Task: estimate the r2SCAN+U and HSE06 result for monoclinic FeO (C2/c).
Answer: strongest infrared line 372 cm-1, strongest infrared line's intensity 438 km/mol, total infrared intensity 1276 km/mol and highest polar longitudinal frequency 601 cm-1
Experiment gives FeO (cubic, Fm-3m) a zone-centre LO phonon of 526.6 cm⁻¹ (298 K, Fe1-xO, phonon dispersion spectrum).

Task: estimate the r2SCAN + spin-orbit coupling result for negative charge carriers (e⁻) in orthorhombic Cd3(BO3)2 (Pnnm).
Answer: Seebeck coefficient at 600 K (doping 1e+18 per cm³) -458 μV/K, Seebeck coefficient at 600 K (doping 1e+19 per cm³) -264 μV/K and Seebeck coefficient at 600 K (doping 1e+20 per cm³) -100 μV/K

Task: estimate the r²SCAN result for La4Ce3YN8 (R-3m).
Answer: rms displacement at 298 K (La, c) 0.071 Å, rms displacement at 298 K (La, perpendicular to c) 0.069 Å, rms displacement at 298 K (Ce, c) 0.065 Å, rms displacement at 298 K (Ce, perpendicular to c) 0.065 Å, rms displacement at 298 K (Y, c) 0.068 Å and rms displacement at 298 K (Y, perpendicular to c) 0.069 Å

Task: estimate the r2SCAN + spin-orbit coupling result for electrons in CsCuF4 (I4/mcm) (remark: The electrons are so heavy that they may hop rather than move in bands, which the calculation assumes).
Answer: highest power factor over relaxation time (300 K) 7.8 ×10¹⁰ W/(m K² s), highest power factor over relaxation time (600 K) 5.8 ×10¹⁰ W/(m K² s) and highest power factor over relaxation time (900 K) 4.2 ×10¹⁰ W/(m K² s)

Q: What does r2SCAN+U give for orthorhombic BaY2NiO5 (Immm)?
A: The vibrational free energy (50 K) is 53 meV/atom, the vibrational free energy (100 K) is 51 meV/atom, the vibrational free energy (200 K) is 39 meV/atom, the vibrational free energy (298 K) is 19 meV/atom, the vibrational free energy (600 K) is -83 meV/atom and the vibrational free energy (1000 K) is -274 meV/atom.

Task: estimate the r²SCAN result for DyAsSe (Pnma) (at 300 K).
Answer: cubic forces at classical thermal displacements percent of harmonic 17, four phonon percent of heat carrying phonons scattering 8 and tunnelling percent of conductivity 2

Q: What does r²SCAN give for tetragonal Zr3Al2 (P42/mnm)?
A: The plasma energy (a) is 2.2 eV and the plasma energy (c) is 3.6 eV.

Q: What does r2SCAN + spin-orbit coupling give for electrons in AgAsO3 (R-3) (remark: The undoped crystal's own electrons and holes change the coefficient by 10 μV/K or more up to 10¹⁸ per cm³ at 900 K, and the second set's often at heavier doping and lower temperature too. Those values hang on the gap, and on giving electrons and holes the same relaxation time. r2SCAN usually makes a gap too narrow. HSE06 gives these bands a gap of 2.17 eV)?
A: The Seebeck coefficient at 900 K (doping 1e+18 per cm³) is -444 μV/K, the Seebeck coefficient at 900 K (doping 1e+19 per cm³) is -282 μV/K and the Seebeck coefficient at 900 K (doping 1e+20 per cm³) is -114 μV/K.

Q: What does GGA-PBEsol give for AlB2-type MnB2 (P6/mmm)?
A: The resistivity at 300 K (a) is 32 μΩ cm and the resistivity at 300 K (c) is 21 μΩ cm.
As measured, MnB2 (P6/mmm) has a resistivity of 71 μΩ cm (293 K).

Q: What does r²SCAN give for monoclinic Ca4GeN4 (P21/c)?
A: The highest phonon frequency is 703 cm-1, the highest longitudinal phonon frequency at gamma is 703 cm-1, the mean phonon frequency is 319 cm-1, the Debye temperature of the mean phonon frequency is 612 K, the widest phonon gap is 14 cm-1 and the zero point energy is 59.3 meV/atom.

Q: What does r2SCAN + spin-orbit coupling give for hole transport in rock-salt CaS?
A: The highest power factor over relaxation time (with a coefficient of at least 100 microvolt per K, 300 K) is 9.0 ×10¹⁰ W/(m K² s).

Task: estimate the r2SCAN+rVV10 result for BeIn2Se4 (I-42m) (at 300 K).
Answer: lattice thermal conductivity (a) 6.4 W/(m K), lattice thermal conductivity (b) 6.4 W/(m K) and lattice thermal conductivity (c) 7.7 W/(m K)